Simulation summary

| compound | space group | method | bulk elastic modulus [GPa] |
|---|---|---|---|
| YScIn2N4 | I-4m2 | SevenNet-l3i5 (machine-learned potential) | 166 |
| gallium tantalate | Cmmm | LDA | 223 |
| Ru<sub>3</sub>Pd<sub>3</sub>Ta<sub>2</sub>Si<sub>4</sub> | I4/mmm | PET-MAD-S 1.6 (machine-learned potential) | 225 |
| BiLi<sub>3</sub>S<sub>4</sub> | I-42m | PET-OMAD-S (machine-learned potential) | 31 |